DFT results

A surface Ta atom (bonded to 5 N, and to N of the adsorbate; 0.7 Å below the adsorbate-free surface's top heavy atom) beside intact adsorbed trisilylamine on distorted form of the adsorbate-free c-TaN(100) surface (coverage 0.65 × 10¹⁴ cm⁻²) was studied in PBEsol ΔSCF on r²SCAN+rVV10 geometries (remark: its lab check passed, but had no case like this; the thin slab distorts; the surface is metastable, as it has a lower form; the slab is probably too thin, so it may be 0.4 eV off; at best metastable, as a reacted form is lower; a bond of the surface opens), where its core-level Ta 4f7/2 binding-energy shift (relative to the substrate's own line) equals -0.27 eV.